1. Ti$_{2}$NbO$_{2}$N$_{3}$ (C2/m): r²SCAN (remark: without LO-TO splitting) top optical phonon 771 cm-1